Simulation summary

| formula | space group | system | functional | remark | result |
|---|---|---|---|---|---|
| gas-phase electron-impact dissociative ionization e + HfH₂Cl₂ → HfHCl₂⁺ + H + 2e | - | - | PBE0-D3(BJ)//ωB97X-D3(BJ) | not checked against measurements | thermodynamic threshold (T = 0 K) 10.72 eV |
| gaseous Al2Me6⁻ | - | doublet, rearranged, anion of: trimethylaluminium dimer | ωB97X-D3(BJ) | - | vibrational zero-point energy 5.772 eV |
| V_O with added N near the a-Al₂O₃/a-InGa₃Zn₂O₈ interface | - | depth in a-Al₂O₃ = 5.2 Å, relative to interface 1 | HISS | one site in one model; a lower structure may be missing; not checked against measurements | DFT reaction energy of passivation against N₂ molecules, EF at mid-gap in amorphous InGa₃Zn₂O₈ (negative values exothermic) 2.19 eV; ΔE_pass for NH₃ → passivated defect + 3/2 H₂, EF at midgap of a-InGa₃Zn₂O₈ (negative = exothermic) 3.41 eV |
| isolated neutral Ar–Co atom pair | - | lowest-energy state found, with respect to the isolated atoms | scalar-relativistic Hartree-Fock | not checked against measurements | interaction energy at a separation of 0.5 Å 939.4 eV; interaction energy at a separation of 0.6 Å 529.1 eV; interaction energy at a separation of 0.7 Å 291.2 eV; interaction energy at a separation of 0.8 Å 169.9 eV; interaction energy at a separation of 0.9 Å 106.8 eV; interaction energy at a separation of 1 Å 71.79 eV |
| body-centered cubic niobium metal | - | gallium–vacancy pair, minimum-energy geometry along the jump path | r2SCAN | the same calculation in PBEsol missed its lab check | lowest eigenvalue of the elastic dipole tensor (positive for lattice expansion) -13.4 eV; intermediate eigenvalue of the elastic dipole tensor (positive for lattice expansion) -13.4 eV; largest principal value of the elastic dipole tensor (positive for lattice expansion) -10.4 eV |
| Si2N2O | Cmc21 | C on N's site next to a vacancy of O, charge 0, spin 1/2, about C1 symmetry, nucleus: C with 3 Si at 1.81 to 1.84 Å, part of the defect and with the most spin | r2SCAN on HSE06 geometries | in a test radical the isotropic part was over 25% off the all-electron value | A_iso(¹³C) 107 MHz; axial component b of the carbon-13 hyperfine tensor (A∥ = a + 2b) 65.9 MHz |
| bare Mo(110) | - | full inhibitor layer of (diethylamino)trimethylsilane (bound by SiMe3(NEt2) → C4H10N* + SiC3H9*), 1.54 nm² cell, 1.3 molecules per nm² | optB88-vdW//r2SCAN+rVV10 | r2SCAN+rVV10 missed its lab check on layers' densities and losses | average energy change of the reaction per molecule -2.38 eV; ΔE_rxn for re-adsorbing the most weakly bound molecule -2.36 eV |
| SiO₂ (amorphous, Si-CH₃ coverage 4.1 nm⁻²) | - | C atom (in CH3; bonded to 3 H, and to Si of the surface) of reacted InMe3 (split into C2H6In (on O) and CH3 (on Si)), surface coverage 0.69 nm⁻² | r2SCAN ΔSCF on r2SCAN+rVV10 geometries | its lab check passed, but had no case like this; one small patch, and a learned potential made the glass; other products may be lower | C 1s XPS binding energy referred to the vacuum level of the surface before adsorption and calibrated to a single measured peak 289.72 eV |